{"formula": "TiVAs", "sg": "P4/nmm", "case": "(100) surface, 10.6 Å film", "xc": "r2SCAN", "electron work function [eV]": 3.97}
{"formula": "RuRh2NiAl4 (110)", "sg": "P4mm", "case": "film 6.3 angstroms in thickness", "xc": "PBEsol", "electron work function [eV]": 4.86}
{"formula": "Ba2GaSn6 (110)", "sg": "Fm-3m", "case": "film 10.8 angstroms in thickness", "xc": "r2SCAN", "remark": "doubtful: the cell's symmetry or starting geometry may have kept it from a lower structure", "electron work function [eV]": 3.56}
{"formula": "Ti8Si (100)", "sg": "I4/mmm", "case": "film 4.3 angstroms in thickness", "xc": "HSE06", "electron work function [eV]": 3.46}
{"formula": "NpCuPO (100)", "sg": "P4/nmm", "case": "film 3.7 angstroms in thickness", "xc": "PBEsol", "electron work function [eV]": 4.15}
{"formula": "MgCdSe2 (11-20)", "sg": "R-3m", "case": "film 5.9 angstroms in thickness", "xc": "LAK", "electron work function [eV]": 4.76}
{"formula": "NbRuP", "sg": "Pnma", "case": "(010) surface, 5.6 Å film", "xc": "r2SCAN+SOC", "electron work function [eV]": 4.40}
{"formula": "LaPdAuIn (11-20)", "sg": "R3m", "case": "film 7.1 angstroms in thickness", "xc": "r2SCAN+SOC", "electron work function [eV]": 3.17}
{"formula": "Ni3Cu (11-20)", "sg": "R-3m", "case": "film 3.7 angstroms in thickness", "xc": "PBEsol+SOC", "electron work function [eV]": 4.56}
{"formula": "TiNbSi4 (110)", "sg": "C2/m", "case": "film 10.2 angstroms in thickness", "xc": "HSEsol", "electron work function [eV]": 3.63}
{"formula": "Zr4NiBi2 (101)", "sg": "I4/mcm", "case": "film 6.9 angstroms in thickness", "xc": "HSE06", "electron work function [eV]": 3.44}
{"formula": "MgPtAs (110)", "sg": "F-43m", "case": "film 6.4 angstroms in thickness", "xc": "vdW-DF3-opt2", "electron work function [eV]": 4.53}
{"formula": "Mg2ScCu (100)", "sg": "I4/mmm", "case": "film 8.9 angstroms in thickness", "xc": "r2SCAN", "electron work function [eV]": 3.47}
{"formula": "BaCaSb", "sg": "P4/nmm", "case": "(101) surface, 12.9 Å film", "xc": "r2SCAN", "electron work function [eV]": 3.16}
{"formula": "HfTa3Si2 (110)", "sg": "Fmm2", "case": "film 4.4 angstroms in thickness", "xc": "AM05", "electron work function [eV]": 3.74}
{"formula": "Sc3Se2S2 (110)", "sg": "C2/m", "case": "film 7.0 angstroms in thickness", "xc": "rev-vdW-DF2", "electron work function [eV]": 4.25}
{"formula": "AuAg (0001)", "sg": "P-3m1", "case": "film 9.5 angstroms in thickness", "xc": "OFR2", "remark": "doubtful", "electron work function [eV]": 4.93}
{"formula": "Ta3W5 (110)", "sg": "P4/mmm", "case": "film 6.8 angstroms in thickness", "xc": "HSE06", "electron work function [eV]": 4.90}
{"formula": "Y2ZrZn3 (10-10)", "sg": "P-3m1", "case": "film 8.4 angstroms in thickness", "xc": "HSE06", "electron work function [eV]": 3.06}
{"formula": "VPtS4", "sg": "C2/m", "case": "sheet, 1 layer", "xc": "PBEsol", "electron work function [eV]": 5.93}
{"formula": "B2NP", "sg": "P-4m2", "case": "(100) surface, 7.2 Å film", "xc": "PBEsol", "remark": "doubtful", "electron work function [eV]": 4.83}
{"formula": "Ti4WGe3", "sg": "I4/mcm", "case": "(101) surface, 11.3 Å film", "xc": "r2SCAN", "electron work function [eV]": 3.94}
{"formula": "MgIr2In (110)", "sg": "Fm-3m", "case": "film 11.1 angstroms in thickness", "xc": "r2SCAN", "electron work function [eV]": 4.61}
{"formula": "Mg2ScPd (110)", "sg": "F-43m", "case": "film 7.1 angstroms in thickness", "xc": "r2SCAN+rVV10", "electron work function [eV]": 3.84}